[r²SCAN molecular dynamics] bare Pt(111), one impact of a neutral 6.8 eV Xe atom, incident at 45° from the normal, on a line that passes 1.30 Å from Pt at the top and 0.93 Å from Pt at the top, slab at 0 K, depths below the host's highest atom, negative above it (remark: one trajectory, not a mean): substrate kinetic energy Ek at 1.3 fs = 0.00 eV, substrate kinetic energy Ek at 24 fs = 0.00 eV, substrate kinetic energy Ek at 44.4 fs = 0.00 eV, substrate kinetic energy Ek at 64.9 fs = 0.00 eV, substrate kinetic energy Ek at 85.6 fs = 0.01 eV, substrate kinetic energy Ek at 107.5 fs = 0.10 eV
[r²SCAN molecular dynamics] Si(100)-(2×1):F with one F per dimer Si atom, one impact of a neutral 5 eV H atom, incident along the normal, on a line that passes 1.31 Å from Si 2.5 Å below the top and 0.63 Å from Si 3.9 Å below the top, slab at 0 K, depths below the host's highest atom, negative above it (remark: one trajectory, not a mean): substrate kinetic energy Ek at 12.5 fs = 0.00 eV, substrate kinetic energy Ek at 14.4 fs = 0.00 eV, substrate kinetic energy Ek at 21.9 fs = 0.28 eV, substrate kinetic energy Ek at 30.6 fs = 0.60 eV, substrate kinetic energy Ek at 37.3 fs = 0.29 eV, substrate kinetic energy Ek at 46.4 fs = 0.22 eV